Simulation summary

| compound | space group | case | method | remark | work function Φ [eV] |
|---|---|---|---|---|---|
| CaN6Zr5 (010) surface | C2/m, No. 12 | t_film = 4.9 Å | hybrid DFT (HSE06) | doubtful | 2.8 |